{"compound": "Mn3O2(SO4)2", "space_group": "P21/c, no. 14", "method": "r²SCAN", "energy of formation [eV/atom]": -1.72}
{"compound": "RbBaAlF6", "space_group": "P3m1, no. 156", "method": "HSE06", "energy of formation [eV/atom]": -3.69}
{"compound": "CaMnTeO6", "space_group": "P312, no. 149", "method": "r²SCAN", "energy of formation [eV/atom]": -2.04}
{"compound": "BaLaNiRuO6", "space_group": "R3, no. 146", "method": "PBEsol", "energy of formation [eV/atom]": -2.03}
{"compound": "Na3ReN3", "space_group": "Cmcm, no. 63", "method": "r²SCAN", "energy of formation [eV/atom]": -0.39}
{"compound": "Ba3Tl2Pb7", "space_group": "C2/m", "method": "r²SCAN", "energy of formation [eV/atom]": -0.47}
{"compound": "Sc2(BO3)F3", "space_group": "R32, no. 155", "method": "HSE06", "energy of formation [eV/atom]": -3.61}
{"compound": "monoclinic hafnium dioxide", "expt.": "formation enthalpy = -1144.7 kJ/mol (monoclinic, 298 K)", "method": "PBEsol", "energy of formation [eV/atom]": -3.56}